Formula, Symmetry, System, Method, Remark, Surface energy [J/m2]
(11-20)-oriented Ni2CuAl4 surface, No. 166, 10.1 Å film, DFT-LDA, doubtful: it includes the strain energy of another functional's geometry, 1.74